Crystal & Space group & Case & Method & Remark & Result & observed \\
\hline
monoclinic HfWTi2Si4 & Pm & - & BLYP & doubtful: it includes the strain energy of another functional's geometry & formation energy -0.29 eV per atom & - \\
KMgLaTeO6 & F-43m & - & LDA & - & mean electron effective mass 0.38 electron masses & - \\
trigonal Ge2SbGaTe5 & P3m1 & (0001)-plane biaxial strain: -4.5% & rev-vdW-DF2 & - & lattice constant a 4.006 Å; lattice constant c 17.55 Å; density 6.639 g/cm³; mean distance to the nearest neighbour 2.878 Å; shortest distance from Te to its first shell of neighbours 2.723 Å; longest distance from Te to its first shell of neighbours 3.148 Å & - \\
anatase (TiO2) & - & (100)-plane biaxial strain: -1.5% & GFN1-xTB (tight binding) & doubtful & mean electron effective mass 1.05 electron masses & unstrained TiO2 (anatase, I41/amd): electron mass 1 m_e (smallest effective mass, slightly oxygen-deficient) \\